DFT results

Q: What does r2SCAN+rVV10 give for the reaction Si-N + NH3 → Si-NH2 + H-N of one molecule with one Si-N bond in amorphous hydrogenated silicon carbonitride (a-SiCN:H) containing 39 at.% hydrogen (Si36N22C28H54 model) (at one 1.77 Å bond picked for a low transition state, with the attacked Si bonded to 2 N and 2 C, and the leaving N to 1 H and 2 Si at angles of 116° and 118° to the bond, before the molecule comes) (remark: the glass is a bond-switching model)?
A: The Bader charge on Si at the site of attack is 2.87 e and the leaving N Bader charge is -1.93 e.